First-principles data

| formula | space group | system | method | remark | result |
|---|---|---|---|---|---|
| Al1 Ge1 Ta1 | #107 | - | PET-OMat-S (machine-learned potential) | - | elastic stiffness coefficient c$_{11}$ 81.82 GPa; elastic stiffness coefficient c$_{12}$ 184.1 GPa; elastic stiffness coefficient c$_{13}$ 92.90 GPa; elastic stiffness coefficient c$_{33}$ 222.5 GPa; elastic stiffness coefficient c$_{44}$ 107.9 GPa |
| Co1 Pt1 Ti1 Zn1 | #216 | in the unit cell of TiCoNiZn | PET-OMat-S (machine-learned potential) | - | elastic stiffness coefficient c$_{11}$ 269.4 GPa; elastic stiffness coefficient c$_{12}$ 301.5 GPa; elastic stiffness coefficient c$_{44}$ 136.9 GPa |
| Sr8Ir4CoCu3 | R3m | - | SevenNet-0 (machine-learned potential) | - | elastic stiffness coefficient c$_{11}$ 62.68 GPa; elastic stiffness coefficient c$_{12}$ 42.58 GPa; elastic stiffness coefficient c$_{13}$ 0.99 GPa; elastic stiffness coefficient c$_{33}$ 3.46 GPa; elastic stiffness coefficient c$_{44}$ -0.03 GPa |
| Hf3 Ir1 | #223 | - | r2SCAN meta-GGA | doubtful: the cell is unstable against strain in DFT | elastic stiffness coefficient c$_{11}$ 188.5 GPa; elastic stiffness coefficient c$_{12}$ 154.1 GPa; elastic stiffness coefficient c$_{44}$ -86.09 GPa |
| indium selenide bromide | #186 | - | HSE06+D3 | doubtful: the cell is unstable against strain in DFT | elastic stiffness coefficient c$_{11}$ 42.68 GPa; elastic stiffness coefficient c$_{12}$ 52.74 GPa; elastic stiffness coefficient c$_{13}$ 6.40 GPa; elastic stiffness coefficient c$_{33}$ 17.73 GPa; elastic stiffness coefficient c$_{44}$ 3.60 GPa |
| Cu1 Fe3 | #221 | - | PET-OMat-S (machine-learned potential) | - | elastic stiffness coefficient c$_{11}$ 131.1 GPa; elastic stiffness coefficient c$_{12}$ 143.1 GPa; elastic stiffness coefficient c$_{13}$ 131.2 GPa; elastic stiffness coefficient c$_{33}$ 150.8 GPa; elastic stiffness coefficient c$_{44}$ 76.58 GPa |
| Ag1 In1 Si1 Te4 Zn1 | #82 | - | PET-MAD-S 1.6 (machine-learned potential) | doubtful: the cell is unstable against strain in DFT | elastic stiffness coefficient c$_{11}$ 49.33 GPa; elastic stiffness coefficient c$_{12}$ 34.70 GPa; elastic stiffness coefficient c$_{13}$ 34.25 GPa; elastic stiffness coefficient c$_{33}$ 41.93 GPa; elastic stiffness coefficient c$_{44}$ -3.67 GPa |
| Cd5 Cu1 | #123 | - | MACE-MPA-0 (machine-learned potential) | doubtful: the cell is unstable against strain in DFT | elastic stiffness coefficient c$_{11}$ 53.31 GPa; elastic stiffness coefficient c$_{12}$ 46.43 GPa; elastic stiffness coefficient c$_{13}$ 37.92 GPa; elastic stiffness coefficient c$_{33}$ 53.48 GPa; elastic stiffness coefficient c$_{44}$ -4.44 GPa |